Computed values

Task: estimate the G₀W₀@r²SCAN, before the exciton result for Ag16TiSi7S24 [P1, No. 1].
Answer: calculated Eg (G0W0, no excitonic correction) 2.50 eV

Task: estimate the G₀W₀@r²SCAN, before the exciton result for scheelite-type SmVO4 (remark: 4f levels left out).
Answer: calculated Eg (G0W0, no excitonic correction) 4.96 eV